Calculated properties

r²SCAN run on CuGe2As3 (Imm2) finished: ΔHf = -0.1 eV/atom